Calculated properties

DFT-PBEsol run on Mn₃Ga (Pm3̄n), +1% uniaxial strain parallel to [111] finished: average volume per atom = 11.3 A^3/atom